1. GeSi2 (P3m1), -0.8% biaxial strain in the (11-20) plane: GFN1-xTB (tight binding) computed band gap 0.28 eV
2. α-cristobalite silicon dioxide: DFT-PBE computed band gap 5.46 eV; vs measured: SiO2 (quartz, P3121): band gap = 9.0 eV (approximate)